We ran PBEsol on rescaled r2SCAN geometries on an oxygen interstitial defect (O(i)) in Ti3SiC2 (titanium silicocarbide) (P63/mmc) (O takes a site of C and pushes that atom out, under 1 bar each of H2O and H2, if no compound forms) (remark: not checked against measurements; the lowest interstitial has a host atom off its site, which may take a high barrier to reach; beyond the dilute limit, so only a formal value) and found that its log10 of the oxygen solubility (atoms per host atom) at 100 °C is 0.6, its log10 of the oxygen solubility (atoms per host atom) at 400 °C is -0.6 and its log10 of the oxygen solubility (atoms per host atom) at 800 °C is -0.9. We ran r2SCAN on HSE06 geometries on the carbon–hydrogen complex (C(O)–H(i)) in HfO2 (hafnia) (Pca21) (charge 0, spin 1/2, on the O site with 3 Hf at a mean 2.10 Å, about C1 symmetry, nucleus: O with 4 Hf at 2.14 to 2.28 Å and 1 H at 2.34 Å, 2.73 Å from the atom with the most spin) (remark: this charge is never the stable one; the electron may be partly the host's own; in a test radical the isotropic part was over 25% off the all-electron value) and found that its isotropic hyperfine interaction with the oxygen-17 nucleus is -9.31 MHz and its ¹⁷O dipolar hyperfine coupling T (A∥ = a_iso + 2T) is -3.59 MHz. When the germanium–silicon complex (GeY–SiY) in C-type yttria (charge +1, spin 1/2, on the Y site with 6 O at a mean 2.28 Å and the Y site with 6 O at a mean 2.28 Å, about C1 symmetry) is calculated with DD-PBE0 on HSE06 geometries (remark: this charge is never the stable one), the sum of Ge atomic spin populations is 0.50 electrons, the sum of O atomic spin populations is 0.47 electrons, the sum of Si atomic spin populations is 0.00 electrons and the sum of Y atomic spin populations is 0.03 electrons. We ran HSE06 on r2SCAN geometries on a Zn atom (with a share of the trapped electrons; neighbours O at 1.93, 1.97 and 2.16 Å; nearest metal Zn at 2.38 Å; 1.95 Å from the defect) at an O vacancy (charge 0; the missing O was bonded to 5 Zn; nearest metals Zn at 1.9 Å, Zn at 2.0 Å, Zn at 2.1 Å, Zn at 2.4 Å and Zn at 2.6 Å) in gallium zinc oxide (amorphous, 1 Ga per 5 Zn) (remark: such values missed their lab check; a learned potential made the glass) and found that its ⁶⁷Zn quadrupolar coupling constant C_Q is 23.6 MHz and its asymmetry parameter η of the electric field gradient tensor is 0.46. We ran r2SCAN+rVV10 on the Wulff shape of rock salt (Fm-3m) ZnO (with water at a chemical potential of -1.5 eV from a free molecule's energy at 0 K, built from the faces (100), (110)) (remark: not checked against measurements) and found that its area share of the (100) faces is 100 % and its area share of the (110) faces is 0.0 %. We ran r2SCAN+rVV10 on a parallel bilayer of MgBr2 with its upper layer shifted 5/6 of the cell's long diagonal from AbC CaB stacking (sites lettered from the bottom, anions in capitals, AbC AbC is at 1/3) (remark: not checked against measurements) and found that its stacking energy relative to AbC AbC is 32.72 meV per unit cell and its vdW gap d_vdW (atomic plane to atomic plane) is 3.642 Å. We ran r²SCAN on vanadium (V, which isn't a vacancy) on Ti's site in rutile TiO2 (P42/mnm) (charge +1) (remark: such values missed their lab check) and found that its initial-state O 1s core-level binding-energy shift relative to the perfect crystal (single atom 1.8 Å from the defect center, lower value of the 2 inequivalent sites at that distance) is 0.50 eV, its initial-state O 1s core-level binding energy shift relative to the pristine crystal, averaged over 2 atoms at 1.8 Å from the defect center (higher value of 2 inequivalent site types at that distance) is 0.58 eV, its initial-state chemical shift of the O 1s binding energy with respect to the defect-free host, averaged over 2 atoms located 2.0 Å from the center of the defect is 0.07 eV, its initial-state O 1s core-level shift ΔEB with respect to the perfect crystal for the atom at 2.1 Å from the defect centre is 0.02 eV, its initial-state O 1s core-level shift ΔEB with respect to the perfect crystal for the atom at 3.3 Å from the defect centre is -0.05 eV and its initial-state O 1s core-level shift ΔEB with respect to the perfect crystal for the atom at 3.4 Å from the defect centre is -0.03 eV. When ruthenium diffusion along the Σ11 (113)[1-10] symmetric tilt grain boundary in face-centered cubic copper is calculated with GGA-PBEsol (remark: the same calculation in r2SCAN missed its lab check), the sum of migration energy along [1-10] and any defect formation energy is 1.76 eV, the sum of migration energy along [33-2] and any defect formation energy is 2.22 eV, the activation energy difference relative to bulk diffusion, along the easiest direction is -0.80 eV and the lowest grain-boundary diffusion activation energy relative to bulk, including the segregation energy is -0.80 eV. We ran ωB97M-V//ωB97X-D3(BJ) on the gas-phase conversion of SiF2(OH)2 to SiF(OH)3 via protonolysis by H2O with release of HF (remark: this method missed its lab check on activation energies) and found that its activation enthalpy at 298 K relative to the separated reactants on the singlet surface is 82.3 kJ mol⁻¹. We ran HSE06 on r2SCAN geometries on an In atom (bonded to 5 O; to 6 O without the defect; 2.97 Å from the defect) at an O vacancy holding one H (charge -1; as H on metal; the missing O was bonded to 1 In, 2 Ga and 1 Zn; nearest metals Ga at 1.6 Å, Ga at 1.8 Å, Zn at 2.5 Å, In at 2.8 Å and Ga at 3.3 Å) in amorphous 2:3:1 indium-gallium-zinc oxide (remark: such values missed their lab check, which had only other elements; a learned potential made the glass; metals trap two of the electrons, and in HSE06 such forms are almost never as stable as charge +1) and found that its C_Q (e²qQ/h) of ¹¹⁵In is 194 MHz. We ran HISS on a carbon dopant on an oxygen site (CO) in A-lanthana (net spin 1 μB at charge +3 and 2 μB at charge +2, in a metastable form at charge +3) (remark: one charge is never the lowest (negative U); the host also self-traps holes; such barriers missed their lab check, and real ones can be far lower) and found that its Eb,p (classical, CC diagram, q = +2 before capture) is 0.25 eV and its Marcus barrier for valence-band hole capture by the +2 charge state is 0.25 eV. When the adsorbed product of the step O-H* + Ta(NMe2)5 → O-Ta(NMe2)4* + HNMe2 on (010) β-Ga2O3 hydroxylated to 5.8 bridging and 5.8 terminal OH/nm² (coverage 0.73 per nm²) is calculated with r2SCAN on r2SCAN+rVV10 geometries (remark: the product may have lower forms), the adsorbate-induced vacuum level shift relative to the adsorbate-free surface is -0.20 eV. When a Σ9 (221)[1-10] symmetric tilt grain boundary in face-centred cubic Al with Cd replacing Al at the boundary (one Cd atom per 0.48 nm² of boundary, pulled along its normal at 0 K with the lateral lattice held, 80-site bicrystal 5.6 Å across at its narrowest with boundaries 14 Å apart) is calculated with r²SCAN, the mean lateral stress at the highest normal stress, tension positive is 8.2 GPa and the shear component of the traction on the boundary plane at the maximum normal stress is 0.2 GPa. When an In atom (bonded to 6 O; 3.60 Å from the defect) at interstitial H (charge -1; as a hydroxyl; nearest metals Zn at 2.3 Å, Zn at 2.4 Å, Zn at 2.7 Å, In at 2.7 Å and In at 3.0 Å) in indium zinc oxide (amorphous, 2 In per 1 Zn) is calculated with HSE06 on r2SCAN geometries (remark: such values missed their lab check, which had only other elements; a learned potential made the glass; it may ionize in a larger cell; metals trap two of the electrons, and in HSE06 such forms are almost never as stable as charge +1), the C_Q (e²qQ/h) of ¹¹⁵In is 224 MHz. When a palladium dopant on an aluminum site (PdAl) in Al8SbAs7 (F-43m) (an ordered alloy, on the 16e site with 3 As + 1 Sb neighbours at a mean 2.49 Å) is calculated with G0W0 from r2SCAN + r2SCAN relaxation energies (remark: less sure for a partly filled d or f shell; a lower state may be missing; not converged with the cell's size; not checked against measurements), the donor level (1+/0) above Ev is 0.43 eV and the acceptor level (0/1-) above Ev is 1.11 eV. When an In atom (neighbours O at 2.12, 2.17, 2.18, 2.26 and 2.31 Å; H at 1.94 Å; nearest metal Zn at 3.22 Å; 1.94 Å from the defect) at interstitial H (charge -1; as H on metal; nearest metals In at 1.9 Å, In at 2.0 Å, In at 2.9 Å, In at 3.1 Å and In at 3.3 Å) in indium zinc oxide (amorphous, 5 In per 1 Zn) is calculated with r²SCAN (remark: not checked against measurements; a learned potential made the glass; usually not the lowest form at this charge; includes a lasting rearrangement of the glass; without the cell's charged background, about 0.2 eV higher per unit of positive charge; with the core hole its sign may differ), the initial-state contribution to the In 1s binding energy shift from the average over In atoms in the defect-free film is 0.28 eV and the In 1s binding energy shift in the initial-state approximation, relative to the same atom without the defect is 0.16 eV. When the aqueous reaction with reactants SiH2(NH2)2 and H2O and products SiH(OH)(NH2)2 and H2 (undissociated molecules at 1 mol/L in pure water, no explicit solvent) is calculated with LC-ωPBE-D3(BJ)/SMD//B3LYP-D4 (remark: checked against only a few measurements), the ΔG_rxn at 25 °C is -84.9 kJ mol⁻¹. We ran GGA-PBEsol on the band of the rock of CH3 bonded to Si (the 2nd highest in wavenumber of 4 such; one mode per cell) at the reacting site after the step O-H* + SiMe3Cl → O-SiMe2Cl* + CH4 on α-cristobalite SiO2(101) with 4.9 single silanols per nm² (1.6 nm² cell) (remark: not checked against measurements; the product may have lower forms; rough, from few k-points) and found that its infrared band strength per cell, summed over the two in-plane axes is 190 km/mol. When N on Ge's site next to interstitial O in diamond-cubic Ge (Fd-3m) (net spin 1 μB at charge 0 and 0 μB at charge -1) is calculated with HISS (remark: such values missed their lab check), the vertical transition energy for radiative electron capture, initial charge state 0 is 0.13 eV, the Franck-Condon photoionization energy for electron release from charge -1 is 0.88 eV, the vertical luminescence energy for valence-band hole capture, initial defect charge -1 is 0.18 eV and the vertical optical ionization energy, hole to the valence band, initial charge state 0 is 0.93 eV. When InGaZnO4 (R3m) with W on 4% of the Ga sites (4.9×10²⁰ cm⁻³) (crystal with Ga and Zn in separate layers, periodic array of neutral dopants, at the undoped r2SCAN lattice, site symmetry 3m, no spin-orbit coupling) is calculated with LAK on r2SCAN geometries (remark: not checked against measurements; another form is close in energy, and other methods may prefer it), the W-projected weight of the conduction-band edge is 0.5 % and the conduction band edge spin splitting (minority minus majority) is 0.013 eV. We ran r²SCAN on P on Ni's site in amorphous Ni50Zr50 (mean over sites) (remark: this method missed its lab check; a learned potential made the glass; only 2 sites gave a value; sites were chosen for an easy hop of the host's atom) and found that its Q − Q_self for the vacancy hop, with Ni as the self-diffusing atom (barrier difference less binding) is 0.54 eV. We ran PBEsol ΔSCF on r2SCAN+rVV10 geometries on a C atom (in C6H17HfN2O; bonded to 2 H, N and C; one of 2 alike) of the adsorbed product of the step O-Hf(NEtMe)3* + H2O → O-Hf(NEtMe)2(OH)* + HNEtMe (earlier: Hf(NEtMe)4 binds at O-H and loses NEtMe as HNEtMe) on amorphous Ta2O5 bearing 4.7 OH groups per square nanometer (coverage 0.79 per nm²) (remark: its lab check passed, but had no case like this; one small patch, and a learned potential made the glass; the surface is metastable, as it has a lower form; the product may have lower forms) and found that its BE(C 1s) relative to E_vac of the surface prior to adsorption (single-line experimental calibration) is 290.00 eV. We ran r²SCAN on Si on Ge's site next to Y on Ge's site in alpha-quartz GeO2 (P3121) (charge -1, C1 symmetry, local vibrational mode: the 2nd highest of 7, in a phonon gap) (remark: the structure may be metastable in r2SCAN) and found that its mode kinetic energy fraction on the defect Si is 0.27, its normalized kinetic energy distribution (KED) weight in the mode for a neighboring O atom 1.65 Å away from the defect's Si is 0.27, its fraction of the mode's kinetic energy on an O atom 1.64 Å from the defect's Si (larger fraction of 2 such atoms) is 0.21, its fraction of the mode's kinetic energy on a nearby Ge atom is 0.07, its fractional contribution to the mode's kinetic energy from the smaller contributor of 2 oxygen atoms 1.64 Å from the defect's silicon is 0.06 and its tilt of the defect Si atom's oscillation direction away from the c-axis is 60 degrees. When the hafnium–lanthanum complex (HfZr–LaZr) in monoclinic zirconium dioxide (charge -1, atom: Hf with 7 O at 2.06 to 2.21 Å, part of the defect) is calculated with HSE06 ΔSCF on r2SCAN geometries (remark: such values missed their lab check, which had only other elements; the frozen core may make Hf's shifts 10 to 20% too large), the Hf 4f BE shift referenced to the hafnium-on-zirconium defect with charge 0 is -0.18 eV.